Computed values

When tetragonal HfO2:Mg,Nb (P42/nmc, 3.12% Mg and 6.25% Nb relative to all cations) (fully relaxed, single Hf29Nb2MgO64 SQS) is calculated with DFT-PBEsol (remark: not checked against measurements), the pseudocubic short-axis length is 5.039 angstrom, the intermediate pseudocubic lattice parameter is 5.042 angstrom and the largest pseudocubic lattice parameter is 5.177 angstrom.
We ran DFT (r2SCAN) on calcium-doped Hf0.5Zr0.5O2, antipolar orthorhombic phase (Pbca), 6.25% of cation sites doped, 3.12% of oxygen sites vacant as compensation (in-plane lattice fixed to the polar phase's (111) plane at -2% biaxial strain, most stable orientation of this phase, one Hf15Zr15Ca2O62 special quasirandom structure) (remark: not checked against measurements) and found that its pseudocubic short-axis length is 5.010 angstrom, its intermediate pseudocubic lattice parameter is 5.097 angstrom and its largest pseudocubic lattice parameter is 5.234 angstrom.
We ran hybrid DFT (HSE06) on monoclinic (P21/c) HfO2 with La on 6.25% of the cation sites and V on 6.25% of the cation sites (stress-free, one quasi-random Hf28La2V2O64 cell) (remark: not checked against measurements) and found that its pseudocubic short-axis length is 5.147 angstrom, its intermediate pseudocubic lattice parameter is 5.163 angstrom and its largest pseudocubic lattice parameter is 5.391 angstrom.
When polar orthorhombic (Pca21) Hf0.5Zr0.5O2 with Ga on 12.5% of the cation sites and compensating vacancies on 3.12% of the O sites (in-plane lattice fixed to the polar phase's (001) plane at 0% biaxial strain, most stable orientation of this phase, one Hf14Zr14Ga4O62 special quasirandom structure) is calculated with DFT-PBEsol (remark: not checked against measurements), the pseudocubic short-axis length is 5.013 angstrom, the intermediate pseudocubic lattice parameter is 5.056 angstrom and the largest pseudocubic lattice parameter is 5.244 angstrom.